Computed values

PBEsol predicts that TaW₃ (110) [Fm-3m] (slab thickness = 4.5 Å) has a D(E) averaged from about 0.2 eV below to about 0.2 eV above EF of 0.888 states/eV per atom.

PET-OMAD-S (machine-learned potential) gives HfTiN [Pmn2₁] a cell volume per atom of 13.5 Å^3/atom.

PBE gives a neutral Co-on-Ni antisite in Ta2CoNiSi2 [R3m] (24-atom cell, from the pure elements) (remark: doubtful: it includes the strain energy of another functional's geometry) a defect formation energy of -0.82 eV.

PBE predicts that orthorhombic PdGe (010) (slab thickness = 3.5 Å) has a D(E) averaged from about 0.4 eV below to about 0.4 eV above EF of 0.555 states/eV per atom.

SCAN predicts that Sr₂TiRuO₆ [P4/mmm] has a D(E) averaged from about 0.4 eV below to about 0.4 eV above EF of 0.373 states/eV per atom.

PBE gives V(S)⁰ in Sn₂SSe [R-3m] (pure-element reservoirs, 32-atom supercell) (remark: doubtful: it includes the strain energy of another functional's geometry) a defect formation energy of 1.86 eV.

r2SCAN+D3(BJ) predicts that Cl(Se) in 2H β-GaSe (+2.4% biaxial strain in the (0001) plane, 1/16 doping) (remark: doubtful: it includes the strain energy of another functional's geometry) has a ΔE_sub of 0.80 eV.

LDA predicts that SnSi3C2Ge2 [Pmm2] has a D(E) averaged from about 0.4 eV below to about 0.4 eV above EF of 0.243 states/eV per atom.

AM05 gives Cu substituting for Co in PdCoSi4 [P4/mmm] (25% Cu) a D(E) averaged from about 0.4 eV below to about 0.4 eV above EF of 0.297 states/eV per atom.

PBEsol gives Mg2ZnCd3O6 [Cm] a formation energy per atom of -1.66 eV/atom.

PBE0@PBE gives ZnSiN₂ (11-20) [P3m1] (slab thickness = 4.6 Å) a computed Eg (direct) of 3.236 eV.

PBEsol predicts that Sn substituting for Al in NiAl [R-3m] (1 in 16) has a cell parameter a of 2.724 Å, a unit-cell parameter c of 11.62 Å, a mean dopant–neighbour distance over the 12 closest atoms of 2.671 Å and a ΔV_atom/V_atom of 1.948 %.

r²SCAN gives AgInSn (11-20) [P3m1] (slab thickness = 5.2 Å) (remark: doubtful) a D(E) averaged from about 0.2 eV below to about 0.2 eV above EF of 0.359 states/eV per atom.

PET-OMat-S (machine-learned potential) predicts that Br(Cl)⁰ in Sr₂H₂ClBr [P4mm] (pure-element reservoirs, 24-atom supercell) has a defect formation energy of 0.58 eV.

HSE06 predicts that a slab cut parallel to the (10-11) plane of Ti₂O (around 11 angstroms thick, outermost titanium swapped out for cobalt) (remark: doubtful: this k-mesh is coarse for a metal) has a work function of 4.33 eV.

mBJ gives Sn₄Ge₂HfSiO₁₆ [Fmmm] a harmonic average of the effective mass of holes over crystal directions of 2.532 m_0.

Measurements on the (110) surface of ZnSe (F-43m) find a surface energy of 0.6 J/m² ((110) face, fracture energy, fracture experiments). PET-OMat-S (machine-learned potential) predicts that the (110) surface of zinc-blende ZnSe [F-43m] (10.0 Å film) has a surface energy per unit area of 0.31 J/m^2.

PBEsol+D3(BJ) predicts that SnGe₃ (11-20) [P3m1] (8.3-Å-thick slab passivated with hydrogen) has an ionisation energy of 4.62 eV.

rev-vdW-DF2 gives NbWSTe₃ [P3m1] a D(E) averaged from about 0.4 eV below to about 0.4 eV above EF of 0.520 states/eV per atom.

HSE06@PBE gives the (010) surface of BiF3 [Pnma] (3.6 Å film) a computed Eg (direct) of 5.742 eV.

PBE+D3(BJ) predicts that WMoS₂Te₂ [Pm] has a D(E) averaged from about 0.4 eV below to about 0.4 eV above EF of 0.301 states/eV per atom.

PBEsol gives CoPd₂Ni [Pmm2] a νH of 0.330, a polycrystalline longitudinal sound velocity of 5.424 km s⁻¹, a transverse wave speed cT in a polycrystalline solid of 2.733 km s⁻¹ and a θD from elastic constants of 391.6 K.

r²SCAN gives V(Te)⁰ in WSTe [P-6m2] (pure-element reservoirs, 24-atom supercell) (remark: doubtful: it includes the strain energy of another functional's geometry) a defect formation energy of 1.29 eV.

PBEsol predicts that L11 NiCu (10-10) [R-3m] (slab thickness = 5.0 Å) has a surface energy per unit area of 2.39 J/m^2.

HSEsol predicts that P(S) (site 1 of 2) in 4H-SnS₂ (substituted fraction x = 1/16) has a computed energy gap between occupied and unoccupied states of 0.434 eV, a total spin magnetic moment of the cell of 1 μ_B and a maximum local spin moment of 0.265 μ_B.

LDA gives the (001) surface of GeSiN2O [P21] (19.2 Å film) a computed Eg (direct) of 3.075 eV.

LDA predicts that a neutral Se vacancy in a sheet of PdSeO3 (20-atom cell) (remark: doubtful: the moment doesn't fit the electron count, so bands are partly filled on this k-mesh) has a total spin magnetic moment of the cell of 0.996 μ_B and a maximum local spin moment of 0.333 μ_B.

MACE-MPA-0 (machine-learned potential) gives Co2PdNi [R-3m] (remark: without LO-TO splitting) a top zone-centre optical mode of 242 1/cm.

PBEsol gives InGaPSb [R3m] a D(E) averaged from about 0.4 eV below to about 0.4 eV above EF of 0.153 states/eV per atom.

LDA gives an isolated sheet of AlBN₂ an ionisation energy of 5.49 eV.

In experiments on bulk Y2O3 (Ia-3), the band gap is 5.6 eV (approximate value). HSE06@PBE predicts that Y₂O₃ (0001) [R-3c] (slab thickness = 15.2 Å) has a computed bandgap energy of 3.74 eV.

PBEsol gives the (111) surface of K2MoCl6 [Fm-3m] (22.5 Å film) a D(E) averaged from about 0.2 eV below to about 0.2 eV above EF of 0.579 states/eV per atom, a spin polarization near EF of 100 % and a maximum local spin moment of 1.269 μ_B.